Computed values

## NH<sub>2</sub>/NH-terminated amorphous Si<sub>3</sub>N<sub>4</sub> (4.3 NH<sub>2</sub>/nm², 4.3 NH/nm²), reaction MoOF4 → MoOF3* + F* (opening one of the surface's Si-N bonds), cell footprint 1.16 nm², gas pressure set to 10 Pa
transition-state theory on optB88-vdW//r²SCAN+rVV10 results
remark: r2SCAN+rVV10 missed its lab check on sticking probabilities; an electron probably moves on adsorption; its edge-sharing tetrahedra may be unusually reactive; one patch of a glass that a learned potential made; the product can fall back, so it assumes a further step that takes 1 s; the slab has a lower form
log10(r<sub>net</sub> / s⁻¹) per site at 150 °C, competing reactions neglected: 1.9
log10(r<sub>net</sub> / s⁻¹) per site at 250 °C, competing reactions neglected: 1.4
log10(r<sub>net</sub> / s⁻¹) per site at 350 °C, competing reactions neglected: -0.2
log10(r<sub>net</sub> / s⁻¹) per site at 450 °C, competing reactions neglected: -1.9

## bare Ru(0001) slab, reaction Ru(chd)(CO)3 → Ru(chd)(CO)2* + CO* (Ru(chd)(CO)3 = tricarbonyl(1,3-cyclohexadiene)ruthenium) at a full inhibitor layer of aniline (bound by aniline → C6H6N* + ½ H2; 1.9 per nm²), cell footprint 1.57 nm², gas pressure set to 10 Pa
transition-state theory on r²SCAN+rVV10 results
remark: not checked against measurements; from a constrained structure, not a true saddle; with estimated vibrations
log10(r<sub>net</sub> / s⁻¹) per site at 150 °C, competing reactions neglected: 4.2
log10(r<sub>net</sub> / s⁻¹) per site at 250 °C, competing reactions neglected: 4.2
log10(r<sub>net</sub> / s⁻¹) per site at 350 °C, competing reactions neglected: 4.1

## dried amorphous SiO2, with strained, exposed Si and 1.4 free OH per nm², reaction Si3H8 → SiH(SiH3)2* + H* (opening one of the surface's Si-O bonds), 1.45 nm² cell, gas at 10 Pa
transition-state theory on HSE06-D3(BJ)//r²SCAN+rVV10 results
remark: r2SCAN+rVV10 missed its lab check on sticking probabilities; one patch of a glass that a learned potential made; the product can fall back, so it assumes a further step that takes 1 s; the slab has a lower form
log10(r<sub>net</sub> / s⁻¹) per site at 150 °C, competing reactions neglected: 0.4
log10(r<sub>net</sub> / s⁻¹) per site at 250 °C, competing reactions neglected: 0.1
log10(r<sub>net</sub> / s⁻¹) per site at 350 °C, competing reactions neglected: -0.2
log10(r<sub>net</sub> / s⁻¹) per site at 450 °C, competing reactions neglected: -1.0

## a-Al<sub>2</sub>O<sub>3</sub> (7.2 OH/nm²), reaction CoCp(CO)2 → Co(CO)2* + C5H5* (CoCp(CO)2 = dicarbonyl(cyclopentadienyl)cobalt), cell footprint 1.11 nm², gas pressure set to 10 Pa
transition-state theory on r²SCAN+rVV10 results
remark: this method missed its lab check on sticking probabilities; a higher saddle may lie on the way; includes a surface proton's move; one patch of a glass that a learned potential made; other bonds change too; the product can fall back, so it assumes a further step that takes 1 s; the product is barely a minimum; the saddle covers only part of the step; the slab has a lower form; with estimated vibrations
log10(r<sub>net</sub> / s⁻¹) per site at 150 °C, competing reactions neglected: -29.0
log10(r<sub>net</sub> / s⁻¹) per site at 250 °C, competing reactions neglected: -26.2
log10(r<sub>net</sub> / s⁻¹) per site at 350 °C, competing reactions neglected: -24.2
log10(r<sub>net</sub> / s⁻¹) per site at 450 °C, competing reactions neglected: -22.8